{"compound": "intermetallic MgPt6Sn", "space_group": "P4/mmm, #123", "method": "DFT-r2SCAN", "DOS near EF (about ±0.4 eV) [states/eV per atom]": 0.593}
{"compound": "HfTaSi", "space_group": "P4/nmm", "system": "(100) surface, 7.6 Å film", "method": "PET-MAD-S 1.6 (machine-learned potential)", "E_surf [J m-2]": 2.52}